Simulation summary

We ran r²SCAN on Mg2Au9 [C2/m] and found that its average volume per atom is 17.4 Å3/atom.

When IrCuAu [P4/nmm] is calculated with r²SCAN, the L* value is 86, the redness (a*) is -1, the CIELAB b* is 3 and the colour coordinate C* (CIELAB) is 3.